Simulation summary

Formula & Symmetry & System & Functional & Computed smallest direct gap [eV] \\
\hline
I2Li4O & - & ultrathin sheet, +1.5% equibiaxial in-plane strain & DFT (LDA) & 4.524 \\
zinc sulfate & F-43m, No. 216 & under 6 GPa pressure & GLLB-SC & 8.629 \\
Al2Ga2P2AsSb & Cm & -1% biaxial strain in the (100) plane & HSE06@PBE & 1.309 \\
AgBrCl3Li3 & I4mm, No. 107 & [110] axis strained uniaxially by -1% & PBE+D3 & 3.425 \\